Cr3P2O8 (No. 14) by HSE -> calculated band-gap energy 3.94 eV
β-AlCuAu2 by r²SCAN -> wavelength of the dip in reflectivity 560 nm, R_min at the reflectivity dip 51 %
Pt12Pd3Cr (No. 123) by r²SCAN -> total magnetic moment per atom 0.00 μB/atom
RuNaCsBr6 (No. 5) by r2SCAN+rVV10 shifted to the HSE06 gap -> calculated absorption onset energy minus bandgap 0.03 eV, energy at which direct absorption first reaches 10 per micrometre 2.54 eV, optical absorption coefficient for vertical transitions at a wavelength of 589 nm 0.00 per μm, theoretical maximum power conversion efficiency of a 0.5 μm thick solar cell from direct absorption 15.7 %
ordered Na0.5Li0.5Br (No. 122) by HSE -> calculated band-gap energy 5.64 eV
Pd3SrS4 (No. 223) by r²SCAN -> average volume of strontium atoms by Bader partitioning 16.0 Å³, average volume of palladium atoms by Bader partitioning 18.6 Å³, average volume of sulfur atoms by Bader partitioning 20.4 Å³
InZnF4 (No. 1) by r²SCAN -> bulk modulus 83 GPa
GaCa2SrN (No. 123) by r2SCAN+rVV10 -> product of resistivity and electron mean free path along the least favourable axis 32.9 ×10⁻¹⁶ Ω m²
TaMnS4 (No. 12) by r2SCAN+rVV10 -> 3d orbital population per Mn atom (occupied states) 5.3, band center ε_3d − EF of occupied Mn states -3.75 eV, 5d orbital population per Ta atom (occupied states) 3.6, 3p orbital population per S atom (occupied states) 4.5, band center ε_3p − EF of occupied S states -3.60 eV
GaAg3Ba2 (No. 44) by r²SCAN -> average volume per atom 29.7 Å3/atom
Ga2ZnPdY (No. 119) by r²SCAN -> L* 74, a* (CIELAB colour) 14, CIELAB b* 10, metric chroma C*ab 17
GaAuMn2 (No. 123) by r²SCAN -> Mn-3d N(EF) per eV per Mn atom 0.38, Au-5d N(EF) per eV per Au atom 0.079, Ga-4s N(EF) per eV per Ga atom 0.067, Ga-4p N(EF) per eV per Ga atom 0.32